Calculated properties

Formula  Symmetry  Case  Functional  Remark  Result
ScRu2Ge2  I4/mmm  neutral Ru-on-Sc antisite, 25-atom cell  optB88-vdW  -  density of states within about 0.4 eV of the Fermi level 0.600 states/eV per atom
TaV2Ga  P4/mmm  Sn substituting for Ga, 25% Sn  HSE06  -  density of states within about 0.4 eV of the Fermi level 0.618 states/eV per atom
trigonal S1 Sb2 Y3  P-3m1  Sn_Sb, on 1 of 8 sublattice sites  N12  -  density of states within about 0.4 eV of the Fermi level 0.325 states/eV per atom
tetragonal Al1 Cu7 Y2  P-4m2  Li_Cu (site 2 of 5), on 1 of 28 sublattice sites  GAM  -  density of states within about 0.4 eV of the Fermi level 0.553 states/eV per atom
MgCu4Sn  F-43m  -  r2SCAN  -  density of states within about 0.4 eV of the Fermi level 0.194 states/eV per atom
tetragonal Ca1 Ni4 Sn2  I4/mcm  Fe_Ni, on 1 of 16 sublattice sites  PBEsol  -  density of states within about 0.4 eV of the Fermi level 0.722 states/eV per atom; spin polarisation near the Fermi level -12.09 %; largest spin moment on one atom 2.389 μB
monoclinic Ge4 Si4 Ti3 V1  C2  neutral v_Ge (next to 3 Ge, 2 Si, 2 Ti and 3 V), 36-atom supercell  r2SCAN  -  density of states within about 0.4 eV of the Fermi level 0.413 states/eV per atom
orthorhombic Cu1 La2 Mg4 Pt1  Amm2  Mn_Cu, on 1 of 4 sublattice sites  TM  -  density of states within about 0.4 eV of the Fermi level 0.625 states/eV per atom
trigonal Ga1 Y3 Zn2  P-3m1  neutral V_Ga, 36-atom supercell  BEEF-vdW  -  density of states within about 0.4 eV of the Fermi level 0.852 states/eV per atom
tetragonal Ca1 Fe1 Ni1 Si2  I-4m2  -  LDA  -  density of states within about 0.4 eV of the Fermi level 0.619 states/eV per atom
Ta3Nb2TiC6  P-1  -  HSE06  -  density of states within about 0.4 eV of the Fermi level 0.280 states/eV per atom
hexagonal Co3 Ir2  P-6m2  Ni_Ir (site 1 of 2), with 8.33% nickel  PBEsol  -  density of states within about 0.4 eV of the Fermi level 1.227 states/eV per atom; spin polarisation near the Fermi level -6.48 %; net spin moment of the cell 30.7 μB; largest spin moment on one atom 1.743 μB
tetragonal Mo3 Ta1  P4/mmm  neutral V_Mo (site 3 of 4), 32-atom supercell  r2SCAN  -  density of states within about 0.4 eV of the Fermi level 0.647 states/eV per atom
hexagonal Ba2 Ga3 Si1  P-6m2  -  r2SCAN  -  density of states within about 0.4 eV of the Fermi level 0.508 states/eV per atom
orthorhombic Co1 Fe3 Ni8  Fmmm  -  HSE06  -  density of states within about 0.4 eV of the Fermi level 0.288 states/eV per atom; spin polarisation near the Fermi level -24.14 %; largest spin moment on one atom 3.412 μB
Ga2Al3O8  C2/m  -  LDA  -  density of states within about 0.4 eV of the Fermi level 0.385 states/eV per atom
monoclinic C1 N5 Nb2 Ti4  C2/m  -  HSE06  -  density of states within about 0.4 eV of the Fermi level 0.304 states/eV per atom
tetragonal Au3 Ba2 Bi1 Sn4  P-4m2  -  HISS  -  density of states within about 0.4 eV of the Fermi level 0.299 states/eV per atom
La4Ga2Al  R-3m  -  BLYP  -  density of states within about 0.4 eV of the Fermi level 0.985 states/eV per atom
tetragonal Cu2 Ga2 Ni1 Pd1 Zr2  P-4m2  neutral V_Zr, 32-atom supercell  PBEsol  -  density of states within about 0.4 eV of the Fermi level 0.495 states/eV per atom
trigonal Mo1 Ru6 W1  P-3m1  neutral Mo_Ru (next to 3 Mo, 8 Ru and 1 W), 48-atom supercell  PBEsol  -  density of states within about 0.4 eV of the Fermi level 0.970 states/eV per atom
tetragonal Ni2B (dinickel boride)  I4/mcm  Cl_B, on 1 of 8 sublattice sites  MS-B86bl  -  density of states within about 0.4 eV of the Fermi level 0.596 states/eV per atom
Ir2ZnGa  Cmmm  -  LDA  -  density of states within about 0.4 eV of the Fermi level 0.286 states/eV per atom
tetragonal O4 Sr2 Ta1  I4/mmm  neutral Ta_i, 35-atom supercell  N12  doubtful: the average over energy may be far from the value at the Fermi level itself, and can even change the other way  density of states within about 0.4 eV of the Fermi level 0.199 states/eV per atom